DFT results

hexagonal carborundum [#186], oxygen occupying the carbon site at a single Shockley fault with (3,1) stacking on the (0001) plane, 4H, Zhdanov sequence towards the Si face, q = 0 by r²SCAN (VASP) => Bader charge of O (on the site nearest the fault plane) -1.7 e, shortest O-Si distance (on the site nearest the fault plane) 1.676 Å, displacement of O off its site (on the site nearest the fault plane) 0.70 Å, Bader charge of O (far from the fault) -1.7 e, shortest O-Si distance (far from the fault) 1.676 Å, displacement of O off its site (far from the fault) 0.70 Å
bixbyite diindium trioxide [#206], defect pair of a substitutional Hf impurity at the In site and a substitutional Zn impurity at the In site, defect charge 0, 6-fold In site (In–O 2.13–2.23 Å) and 6-fold In site (In–O 2.18 Å) by r²SCAN => Bader charge of O (one atom 3.5 Å from the defect's centre) -1.28 e, Bader charge of O (one atom 3.6 Å from the defect's centre) -1.28 e, Bader charge of O (one atom 3.7 Å from the defect's centre) -1.33 e, Bader charge of In (mean over 2 atoms 4.3 Å from the defect's centre) 1.93 e, Bader charge of In (one atom 4.9 Å from the defect's centre) 1.93 e
hydroxylated anatase TiO2 (001) facet with 4.7 singly coordinated OH groups per nm², surface O atom (bonded to Ti, and to Ti of the adsorbate; accepting an H bond from O; level with the adsorbate-free surface's top heavy atom) beside the adsorbed product of the step O-Ti(NMe2)3* + OH → O-Ti(NMe2)2(OH)* + NMe2 (earlier: Ti(NMe2)4 binds at O-H and loses NMe2 as HNMe2), surface coverage 0.78 nm⁻² by r²SCAN on r²SCAN+rVV10 geometries (remark: the real surface's full reconstruction is left out; the product may have lower forms) => Bader charge of O (ground state) -1.15 e, Bader charge of O (with the core hole, counting its charge) -0.73 e
Si0.5Ge0.5(100)-2×1 with 1 ML of H (one on every dimer atom), O atom (in CH3O; bonded to C, and to Si of the surface) of reacted HCHO (turned into CH3O (with H from the slab, on Si)), surface coverage 0.82 nm⁻² by r²SCAN on r²SCAN+rVV10 geometries (remark: one random arrangement of the alloy; other products may be lower) => Bader charge of O (ground state) -1.39 e, Bader charge of O (with the core hole, counting its charge) -0.80 e, adsorbate's gain of Bader electrons with the core hole (which overstates the charge transfer) 0.23
monoclinic hafnium(IV) oxide [#14], defect pair of a substitutional Ba impurity at the Hf site and a vacancy on the O sublattice, charge state -2, at the O site coordinated by 3 Hf at 2.04–2.14 Å by r²SCAN (remark: the vacancy's electrons may be shared out unevenly) => Bader charge of O (one atom 3.1 Å from the defect's centre) -1.32 e, Bader charge of O (one atom 3.3 Å from the defect's centre) -1.38 e, Bader charge of O (mean over 3 atoms 3.4 Å from the defect's centre) -1.35 e, Bader charge of O (one atom 3.7 Å from the defect's centre) -1.31 e, Bader charge of O (one atom 3.8 Å from the defect's centre) -1.37 e, Bader charge of O (one atom 5.0 Å from the defect's centre) -1.29 e
cubic Y2O3 [Ia-3], Al on Y's site next to F on O's site, charge +1, on the Y site with 6 O at 2.25 to 2.33 Å by r²SCAN => Bader charge of O (one atom 1.9 Å from the defect's centre) -1.57 e, Bader charge of O (mean over 2 atoms 2.0 Å from the defect's centre) -1.56 e, Bader charge of Y (one atom 2.6 Å from the defect's centre) 2.22 e, Bader charge of Y (mean over 2 atoms 2.7 Å from the defect's centre) 2.21 e, Bader charge of O (one atom 3.3 Å from the defect's centre) -1.57 e, Bader charge of O (mean over 2 atoms 3.4 Å from the defect's centre) -1.46 e
OH-terminated amorphous Ta2O5 (4.7 OH nm⁻²), surface O atom (bonded to Ta, and to Ta of the adsorbate; 1.3 Å below the adsorbate-free surface's top heavy atom) beside the adsorbed product of the step O-H* + Ta(NtBu)(NEt2)3 → O-Ta(NtBu)(NEt2)2* + HNEt2, surface coverage 0.79 nm⁻² by r²SCAN on r²SCAN+rVV10 geometries (remark: one small patch, and a learned potential made the glass; the surface is metastable, as it has a lower form; the product may have lower forms) => Bader charge of O (ground state) -1.14 e, Bader charge of O (with the core hole, counting its charge) -0.71 e
low quartz (silicon(IV) oxide), defect pair of a substitutional Al impurity at the Si site and K at an interstitial site, net charge 0 e by r²SCAN => Bader charge of O (one atom 1.5 Å from the defect's centre) -1.62 e, Bader charge of O (one atom 1.6 Å from the defect's centre) -1.61 e, Bader charge of O (one atom 2.3 Å from the defect's centre) -1.62 e, Bader charge of Si (mean over 2 atoms 2.8 Å from the defect's centre) 3.22 e, Bader charge of O (mean over 3 atoms 3.0 Å from the defect's centre) -1.62 e, Bader charge of O (one atom 3.3 Å from the defect's centre) -1.63 e
β-gallium sesquioxide, defect pair of a substitutional Al impurity at the Ga site and a substitutional Zr impurity at the Ga site, charge +1, on the Ga site with 6 O at 1.94 to 2.07 Å, atom: O with 1 Ga at 1.87 Å, 1 Al at 1.91 Å and 1 Zr at 2.02 Å, 1.9 Å from the defect by r²SCAN => Bader charge of O (ground state) -1.39 e, change in the Bader charge of O (from the perfect crystal) -0.09 e
rhombohedral lanthanum aluminium oxide, substitutional Bi impurity at the Al site, charge 0, atom: O with 1 Al at 1.78 Å, 1 Bi at 2.20 Å and 4 La at 2.40 to 3.26 Å, 2.2 Å from the defect by r²SCAN => Bader charge of O (ground state) -1.45 e, change in the Bader charge of O (from the perfect crystal) 0.10 e
monoclinic ZrO2 [P21/c], Cl on O's site next to Sc on Zr's site, charge 0, on the O site with 3 Zr at 2.05 to 2.16 Å by r²SCAN => Bader charge of O (one atom 2.2 Å from the defect's centre) -1.29 e, Bader charge of O (mean over 2 atoms 2.3 Å from the defect's centre, the lower in value of 2 sorts there) -1.35 e, Bader charge of O (one atom 2.3 Å from the defect's centre, the higher in value of 2 sorts there) -1.30 e, Bader charge of O (one atom 2.9 Å from the defect's centre) -1.35 e, Bader charge of Zr (one atom 3.1 Å from the defect's centre) 2.62 e, Bader charge of O (one atom 3.2 Å from the defect's centre) -1.34 e
cubic scandium sesquioxide, defect pair of a substitutional Zr impurity at the Sc site and a substitutional Zr impurity at the Sc site, charge state 0, at the Sc site coordinated by 6 O at 2.08–2.16 Å by r²SCAN => Bader charge of O (one atom 3.1 Å from the defect's centre) -1.39 e, Bader charge of O (one atom 3.5 Å from the defect's centre) -1.39 e, Bader charge of Sc (one atom 3.7 Å from the defect's centre) 2.07 e, Bader charge of O (one atom 3.8 Å from the defect's centre) -1.38 e, Bader charge of O (one atom 4.0 Å from the defect's centre) -1.38 e, Bader charge of Sc (one atom 4.5 Å from the defect's centre) 2.07 e